Relaxed structures from a DFT study of the recoil ejection of Hf from the surface of initially bare amorphous HfO2, then modified (O replaced by 2 Br: 2.5 per nm²)

They can include metastable forms, forms that only their symmetry keeps from distorting, and reference structures, such as a clean host or a free molecule. Many lattices were held, and may come from another functional. Learned potentials proposed many of the starting structures, and made any amorphous part.

A slab (6 Br, 6 H, 28 Hf and 56 O atoms), relaxed in r2SCAN with the first 49 atoms held:
96
Lattice="11.0452 0 0 -0.3012 10.8186 0 0 0 25.7" pbc="T T F"
H 3.936 6.808 2
O 4.147 7.473 2.655
H 0.503 1.544 3.021
H 2.618 3.776 3.005
O 1.034 0.885 3.479
O 1.971 3.436 3.627
H 6.892 8.544 3.691
O 1.544 9.102 3.869
O 9.528 8.735 4.066
Hf 3.057 7.979 4.209
H 4.377 10.627 4.22
O 2.018 6.307 4.3
O 4.565 9.685 4.311
O 6.901 8.257 4.61
Hf -0.088 9.996 4.559
O 10.165 4.413 4.75
Hf 2.333 1.742 4.914
O 4.261 1.958 4.916
Hf 1.026 4.792 4.981
H 6.879 6.044 4.958
O 9.872 0.572 5.287
O 6.962 5.309 5.578
O 7.571 2.533 5.751
Hf 8.725 8.243 5.782
O 1.72 0.124 5.932
Hf 5.617 9.168 6.042
O 1.548 3.061 6.129
Hf 8.717 4.309 6.109
O 3.958 7.954 6.117
Hf 5.618 2.347 6.356
O 9.403 6.454 6.389
O 10.53 9.066 6.431
O 5.564 0.263 6.567
Hf 8.797 1.012 6.78
O 7.66 9.826 6.836
O 0.983 5.385 6.872
O 5.046 4.194 6.951
O 6.887 7.56 6.973
O 9.74 2.813 7.216
Hf 6.206 5.764 7.69
O 1.466 8.172 7.661
Hf 0.733 10.249 7.7
Hf -0.152 6.857 7.828
Hf 0.517 3.438 7.92
O 7.726 4.499 7.956
O 4.279 2.079 8.061
O 6.846 1.814 8.203
Hf 3.387 7.977 8.179
O 5.192 9.052 8.168
O 9.923 0.153 8.26
O 0.96 1.437 8.3
O 4.212 6.124 8.305
O 10.326 5.059 8.647
O 2.814 10.194 8.559
Hf 5.137 0.3 8.652
Hf 7.388 8.706 8.717
Hf 4.047 4.003 8.839
O 9.399 8.074 8.789
O 2.131 3.819 9.194
O 6.771 6.863 9.37
O 6.661 10.413 9.526
Hf 7.428 3.122 9.615
O 0.436 9.876 9.69
Hf 10.748 1.045 9.95
O 5.748 4.289 9.899
O 0.434 6.878 9.897
O -0.026 3.11 10.02
O 8.815 1.725 10.205
O 3.029 8.162 10.202
O 4.376 0.198 10.613
Hf 10.33 5.047 10.647
O 8.323 4.707 10.701
Hf 10.184 8.55 10.732
Hf 2.212 10.05 10.709
O 3.44 5.503 10.76
O 7.939 8.663 10.847
O 1.601 1.145 10.983
O 6.489 1.75 11.016
O 3.91 2.941 11.016
Hf 7.94 0.138 11.13
Hf 7.588 6.586 11.143
Hf 1.776 3.151 11.174
Hf 1.961 6.847 11.317
O 9.608 10.475 11.28
O 1.043 5.045 11.638
O 9.577 6.771 11.616
O 0.981 8.602 11.791
Hf 4.703 4.862 12.04
Hf 4.833 1.48 12.054
O 6.107 6.163 12.262
Br 10.456 2.869 12.852
Br 2.96 10.506 13.353
Br 6.46 10.511 13.394
Br 6.258 3.283 13.639
Br 3.337 6.699 13.62
Br 2.889 3.233 13.67
